Calculated properties

formula, system, method, remark, "transition level below conduction band (+1/-1, counting only the hydride at -1) [eV]"
"hydrogen interstitial (H_i) in low-density amorphous InGaZnO4, density 4.75 g/cc", site-averaged value, HSE, a learned potential made the glass; not checked against measurements; the RPA puts such levels lower in energy, -0.57